Calculated properties

Cs2LiCeI6 (space group Fm-3m); r²SCAN+U; ΔEf: -1.7 eV atom⁻¹
C15H10F3N5O2 (space group P-1); r²SCAN+rVV10; ΔEf: -0.2 eV atom⁻¹